First-principles data

[PBEsol] H2Al2S3O, sheet (remark: doubtful: the cell and its end members may not have kept one structure): mixing enthalpy ΔH_mix with respect to HAlO2 and HAlS2 in the same 2D structure = 124.3 meV per atom